First-principles data

cubic AsGa, substitutional Zr impurity at the Ga site, charge 0, spin 1/2, about D2 symmetry, nucleus: As with 3 Ga at 2.44 to 2.45 Å and 1 Zr at 2.61 Å, 2.61 Å from the atom with the most spin, mean of 4 alike by HSE06 → ⁷⁵As NQCC -109 MHz, ηQ 0.02, local spin population from Voronoi analysis 0.017 electrons, local s-channel spin population (PAW-sphere projection) -0.002 electrons, p-projected spin magnetization within the atom's PAW sphere -0.014 electrons, Nd↑ − Nd↓ in the atom's PAW sphere 0.005 electrons
tetragonal ZrO2:Ba,Ta (P42/nmc, 6.25% Ba and 12.5% Ta relative to all cations), fully relaxed, single Zr26Ta4Ba2O64 SQS by HSE06 (remark: not checked against measurements; the tetragonal cell is distorted, and is tetragonal only on average) → calculated Eg (counting any defect levels) 5.07 eV
amorphous In-Ga-O with In:Ga = 2:1, In atom (bonded to 5 O; 3.95 Å from the defect) at an O vacancy holding one H (charge -1; as H on metal; the missing O was bonded to 2 In and 2 Ga; nearest metals In at 1.6 Å, In at 2.0 Å, Ga at 2.2 Å, Ga at 3.0 Å and Ga at 3.3 Å) by LAK on r2SCAN geometries (remark: such values missed their lab check, which had only other elements; a learned potential made the glass; it may ionize in a larger cell; metals trap two of the electrons, and in HSE06 such forms are almost never as stable as charge +1; includes a lasting rearrangement of the glass) → C_Q (e²qQ/h) of ¹¹⁵In -399 MHz
amorphous Ga-Zn-O with Ga:Zn = 1:2, O atom (bonded to 1 Ga and 3 Zn; 3.68 Å from the defect) at interstitial H (charge -1; as a hydroxyl; nearest metals Zn at 2.3 Å, Zn at 2.4 Å, Zn at 2.6 Å, Zn at 2.7 Å and Ga at 3.0 Å) by r2SCAN (remark: not checked against measurements; a learned potential made the glass; metals trap two of the electrons, and in HSE06 such forms are almost never as stable as charge +1; includes a lasting rearrangement of the glass; without the cell's charged background, about 0.2 eV higher per unit of positive charge; with the core hole its sign may differ) → initial-state O 1s binding energy relative to the average for oxygen in the defect-free film 0.11 eV, initial-state O 1s core-level shift (CLS) from the same atom's binding energy in the pristine structure 0.07 eV
otherwise H-covered Si(001) with a (2×1) reconstruction, reaction PHC(CH3)3* → PH2* + CH2C(CH3)2(g) (β-hydride elimination; the group's β H atom goes to the P atom that bore the alkyl) at the two atoms of one dimer (Si-PHC(CH3)3 and Si-H), 2.36 nm² slab cell by r2SCAN+rVV10 (remark: not checked against measurements; a lower path may exist; a structure isn't fully relaxed) → forward reaction barrier, Ea,fwd 2.45 eV, reverse barrier from the adsorbed products 1.55 eV
Ge-I, substitutional Tc dopant, total magnetic moment 1 μB for q = 0 and 0 μB for q = -1 by DD-r2SCAN (remark: such barriers missed their lab check, and real ones can be far lower) → classical barrier to electron trapping by the defect in charge state 0, from configuration-coordinate curves 1.28 eV, Marcus barrier height for electron trapping at the defect with charge 0 1.55 eV, classical thermal barrier for hole capture from the 1D configuration-coordinate model, starting charge state -1 0.00 eV, Marcus hole-capture barrier, q = -1 0.00 eV
beta-Ga2O3 (C2/m, #12), C–vacancy defect pair (C_O–V_O), 4-fold Ga-coordinated O site (mean distance 2.01 Å) and 3-fold Ga-coordinated O site (mean distance 1.87 Å), total magnetic moment 1 μB for q = +3 and 0 μB for q = +2 by DD-r2SCAN (remark: one charge is never the lowest (negative U); the pair isn't bound at some charges; such values missed their lab check) → full width at half maximum of the emission band at 0 K for electron capture at charge +3 0.58 eV
O vacancy near the interface of HfO2/SiO2 on Si(001) (model 2), located 2.6 Å into the amorphous SiO2 film from interface 1, the upper (001) silicon surface by HSE06 (remark: one site in one model; shallow levels aren't counted) → charge state of lowest formation energy over the whole Si band gap 0.00 e
biaxially strained H-passivated Si(001)-2×1 (ε = +1.5%), neutral Sb atom on Si's site, periodic cell with a 2.44 nm² cross section by HSE06-D3(BJ)//r2SCAN+rVV10 (remark: its k-points omit Γ, so the gap may be too wide) → calculated gap of the thin slab with its surface states (with Sb in the top atomic layer, without that site's H) 1.68 eV, highest occupied level of the slab (with Sb in the top atomic layer, without that site's H, relative to vacuum) -5.26 eV, lowest unoccupied level of the slab (with Sb in the top atomic layer, without that site's H, relative to vacuum) -3.58 eV
fluorite CaF2, O–O defect pair (O_F–O_F), q = +1, 2/m 2/m 2/m (D2h) symmetry by RPBE at r2SCAN's lattice → bond length r(O–O) in the defect center 1.354 angstrom
alpha-quartz O2Si, Hf–F defect pair (Hf_Si–F_i), net spin moment: 1 μB for charge 0, 0 μB for charge -1, metastable defect configuration for charge 0 by r2SCAN (remark: such energies were too low in their lab check) → photon energy of vertical emission on electron capture at charge 0, if radiative 3.57 eV, vertical optical transition energy for hole ionization at q = 0 3.04 eV
Mo(110), with half a layer of O in threefold hollows (2×1), Cl atom (bonded to W, and to 3 Mo of the surface) of intact adsorbed WCl5, coverage 0.89 per nm² by RPBE ΔSCF on r2SCAN+rVV10 geometries (remark: not checked against measurements; partly dissociated, with a bond stretched by over 18%; at best metastable, as a reacted form is lower; may include a change of magnetic state) → Cl 2p3/2 BE shift (after adding the work function of the surface without adsorbates, reference: Cl attached to H in HCl vapor) -3.33 eV
amorphous Ga-Zn oxide (Ga:Zn = 2:1), Zn atom (bonded to 4 O at 1.93 to 2.03 Å), defect-free, quenched sample 8 by r2SCAN with semicore states (remark: such values missed their lab check; a learned potential made the glass) → zinc-67 quadrupolar coupling C_Q 12.3 MHz
zinc-blende CdTe (F-43m), As on Te's site next to a vacancy of Te, charge +1 by r2SCAN (remark: such values missed their lab check, which had only other elements) → initial-state ΔBE(Cd 3d) vs. defect-free crystal (single atom at r = 2.0 Å from defect center) 0.22 eV, average change in cadmium 3d binding energy from its perfect-crystal value for 2 atoms 3.5 Å from the defect center (initial-state approximation) -0.07 eV, average change in tellurium 3d binding energy from its perfect-crystal value for 2 atoms 4.0 Å from the defect center (initial-state approximation) 0.29 eV, average change in cadmium 3d binding energy from its perfect-crystal value for 2 atoms 4.2 Å from the defect center (initial-state approximation) 0.65 eV, initial-state ΔBE(Cd 3d) vs. defect-free crystal (single atom at r = 4.7 Å from defect center) -0.15 eV, initial-state ΔBE(Te 3d) vs. defect-free crystal (single atom at r = 5.2 Å from defect center) 0.12 eV
MgZnO2:Ge (space group Pmc2₁) with Ge substituting 12.5% of Zn, [Ge_Zn] = 2.6×10²¹ cm⁻³, ordered alloy, periodic neutral dopants, undoped r2SCAN lattice parameters, site sym. m, w/o SOC by TASK on r2SCAN geometries (remark: not checked against measurements; the host is distorted throughout the cell; another form is close in energy, and other methods may prefer it; one dopant per cell can't show mixed charge states) → no. of free carriers per dopant (host conduction or valence band) 0.00
an extra Pt atom in amorphous Si3N4, mean over cells' lowest sites by r2SCAN (remark: not checked against measurements; a learned potential made the glass; the guest binds to a flaw of the glass in some cells; charge or spin leaves the guest in some cells) → trap level Et − Ev (0/-1) 2.30 eV
gaseous ZrEt, name: ethylzirconium by binary-encounter-Bethe (BEB) theory on G0W0 levels//ωB97X-D3(BJ) (remark: not checked against measurements; a ground state's spin is unsure) → total electron-impact ionization cross section at 50 eV 13.9 Å², total electron-impact ionization cross section at 70 eV 13.7 Å², total electron-impact ionization cross section at 100 eV 12.7 Å², total electron-impact ionization cross section at 200 eV 9.51 Å², total electron-impact ionization cross section at 500 eV 5.36 Å², total electron-impact ionization cross section at 1000 eV 3.20 Å²
Hf0.5Zr0.5O2 on SiO2 (both amorphous), Zr atom (bonded to 6 O at 2.01 to 2.47 Å; 4.5 Å from the defect's centre; 6.1 Å into the amorphous Hf0.5Zr0.5O2 from the interface) at interstitial H (charge -1; 3.0 Å into the amorphous Hf0.5Zr0.5O2 from the interface) in a stack by PBEsol ΔSCF on HSE06 geometries (remark: atoms' shifts narrowly missed their lab check; one small model of the interface) → EB(Zr 3d, with defect) − EB(Zr 3d, same atom without defect) -0.11 eV, initial-state component of the Zr 3d CLS vs. the same atom in the defect-free cell -0.13 eV, final-state component of the Zr 3d CLS vs. the same atom in the defect-free cell 0.02 eV
monoclinic HfO2 (P2_1/c, #14), C–W defect pair (C_O–W_Hf), ground-state configuration in each charge state by HSE06 (remark: the supercell may bias an open shell's anisotropy; not checked against measurements) → shift of the defect formation energy on -1.5% hydrostatic volume change, q = -2, Fermi level pinned at the valence band maximum 118 meV, shift of the defect formation energy on +1.5% hydrostatic volume change, q = -2, Fermi level pinned at the valence band maximum -72 meV, formation enthalpy change of the defect in charge state -2 with -2% equibiaxial strain in the (001) plane, Fermi energy at the valence-band edge 256 meV, formation enthalpy change of the defect in charge state -2 with +2% equibiaxial strain in the (001) plane, Fermi energy at the valence-band edge -188 meV, ΔE^f (q = -2, EF = Ev, σ ∥ [100], ε = -1%) 114 meV, ΔE^f (q = -2, EF = Ev, σ ∥ [100], ε = +1%) -107 meV
amorphous oxide with a metal composition of In:Ga:Zn = 3:1:1, O atom (bonded to 2 In and 2 Zn; 3.32 Å from the defect) at an O vacancy (charge 0; the missing O was bonded to 2 In and 2 Zn; nearest metals In at 1.6 Å, In at 1.8 Å, Zn at 2.3 Å, Zn at 2.5 Å and Zn at 3.2 Å) by r2SCAN (remark: such values missed their lab check; a learned potential made the glass; includes a lasting rearrangement of the glass) → ¹⁷O quadrupole coupling constant (C_Q) 1.91 MHz, asymmetry parameter η of the electric field gradient tensor 0.25
the reaction Al(N(CH3)2)2(Cp)* → Al(N(CH3)2)2* + (Cp)* on Al/Ru-terminated RuAl(110) by rev-vdW-DF2 (remark: this method puts whole depositions too far uphill; an adsorbate's ring lies on the surface, and has nearly left its metal) → energy of reaction with all species adsorbed separately 0.17 eV
atomic fluorine adsorbed on suspended monolayer 2H-WS2 subjected to 2% equibiaxial tension by HSE06 (remark: not checked against measurements) → neutral defect formation energy referenced to F2 gas -0.21 eV
Bi3SbTe6 (R-3m), interstitial As, an ordered alloy by r2SCAN+rVV10 with HSE06 band edges (remark: a lower state may be missing; this method missed its lab check on levels) → ZPL for capture of a valence-band hole (initial charge state -1) 0.39 eV
RhSi (Pnma), randomly placed interstitial C atoms, 6.0 per 100 lattice sites by PBEsol (remark: the interstitials may not be on their most stable site; a cell changed shape, which a film might not allow) → root-mean-square displacement of atoms from their ideal lattice positions 0.17 angstrom, ε_max, largest principal strain against the volume-matched perfect crystal, in any cell, ±2 pp 8.9 %, mean number of silicon neighbours around an interstitial 2, mean number of rhodium neighbours around an interstitial 3
B2Hf (P6/mmm, #191), vacancy-mediated migration of Bi, substituting for Hf, as a complex with a vacant Hf site by r2SCAN → q_Bader(Bi) at the transition state 0.60 e, magnetic moment of Bi at the transition state 0 μB, defect relaxation volume in the saddle-point configuration 12.4 Å³, closest Bi-B contact in the saddle-point configuration 2.43 angstrom, closest Bi-Hf contact in the saddle-point configuration 2.65 angstrom
Ge vacancy near the HfO2/Ge(001) interface, on the Ge side, 1.8 Å from interface 1 (HfO2 on the top (001) face of Ge), site with 4 Ge nearest neighbors by HSE06 (remark: one site in one model) → net spin magnetic moment in charge state -3 1 μB, minimum Ge–Ge distance across the vacancy (q = -3) 3.05 angstrom, Hirshfeld spin population of the most spin-polarized atom, Ge, charge state -3 0.14 μB
non-crystalline Si3N4 with surface concentrations [NH2] = 4.3 nm⁻² and [NH] = 4.3 nm⁻², etch step (*N)2SiF2 + HF(g) → (*N)SiF3 + *NH (HF breaking the Si-N back bond; once the site has reacted with 1 HF), site: Si, initial bonds: F 1.59 Å, F 1.61 Å, N 1.73 Å, N 1.75 Å, bond broken: 1.73 Å, cell area: 1.16 nm² by transition-state theory on HSE06-D3(BJ)//r2SCAN+rVV10 with a CCSD(T) cluster correction (remark: r2SCAN+rVV10 missed its lab check on barriers; a proton is already shared or passed in the adsorbed state; its edge-sharing tetrahedra may be unusually reactive; one patch of a glass that a learned potential made; one site of one small amorphous model; the surface is metastable, as it has a lower form) → log10 of the forward rate constant (s⁻¹) at 25 °C, starting from the adsorbed reactant -12.8, log10 of the forward rate constant (s⁻¹) at 250 °C, starting from the adsorbed reactant -1.7, log10 of the forward rate constant (s⁻¹) at 600 °C, starting from the adsorbed reactant 4.2
Au(SO4)(OH)²⁻ (aq), linear, singlet, ligand bound by 1 sulfuryl O; ligand, in any protonation state: sulfate by B3LYP-D4/C-PCM with no outer waters → O–H bond length for the most positively charged H 0.969 angstrom, ZPVE 75.4 kJ/mol, Au coordination number 2
AlN(0001), with NH2 on three in four of the top Al atoms and NH3 on the rest, F atom (in ClF, which has no bond to the surface; bonded to Cl) of reacted ClF3 (split into ClF2 (with no bond to the surface) and F (on H)), coverage 1.00 per nm² by HSE06 ΔSCF on r2SCAN+rVV10 geometries (remark: not checked against measurements; the slab has an unscreened polarization field; other products may be lower; less sure, as electrons probably drifted into a level that the hole pulls down) → F 1s core-level shift vs. the mean of the 3 F atoms bonded to Cl in gas-phase ClF3 -5.13 eV
4H-SiC (P63mc), Ca on C's site, 4H polytype, hexagonal (h) C site, charge +2, Ca relaxed off the site, no free-carrier scattering, 1e20 defects/cm³ by r2SCAN + T-matrix and Boltzmann transport (remark: this method missed its lab check on dopants that give free carriers; the defect's scattering is probably a little low; may not be converged in the phonon mesh; rough, as its electronic state depends on the k-points) → κL (⊥ c, 300 K) 149 W/m·K, lattice thermal conductivity along the c axis at room temperature 134 W/m·K
hydroxylated w-ZnO(0001) with a bridging OH coverage of 5.6 nm⁻², Si atom (bonded to 3 H and Si) of intact adsorbed Si2H6, coverage = 0.92/nm2 by r2SCAN+rVV10 (remark: the slab has an unscreened polarization field; at best metastable, as a reacted form is lower; a bond of the surface opens) → min. Si-H bond distance 1.50 angstrom, largest bonded Si–H distance 1.54 angstrom, Si-Si bond distance 2.46 angstrom, perpendicular height above the outermost heavy atom of the adsorbate-free substrate 1.6 angstrom
zinc-blende InP (F-43m, #216), substitutional Ta impurity at the In site, total magnetic moment 0 μB for q = +2 and 1 μB for q = +1 by HISS (remark: such values missed their lab check) → full width at half maximum of the emission band at 0 K for electron capture at charge +2 0.16 eV, emission bandwidth at 0 K for hole capture by a center of charge +1 0.16 eV